Calculated properties

ordered MnGe₀.₇₅Si₀.₂₅ (R3) was studied in r²SCAN, where its density equals 7.34 g/cm³, its energy above competing phases equals 113 meV/atom, its cohesive energy equals 3.76 eV/atom and its states at Fermi level equals 0.45 per eV per atom. Within r²SCAN, Ir₂Cu₂Au₂Be₂Al (I4/mmm) is found to have a density of 13.65 g/cm³, a cohesive energy of 4.88 eV/atom and a states at Fermi level of 0.20 per eV per atom. Within r²SCAN+rVV10, Er₂RhAs₂ (P6₃/mmc) is found to have a density of 9.61 g/cm³, an energy above competing phases of 102 meV/atom and a states at Fermi level of 0.28 per eV per atom. Pr₂Te₃O₁₂ (P3̄m1) was studied in r²SCAN, where its density equals 5.00 g/cm³ and its energy above competing phases equals 3 meV/atom.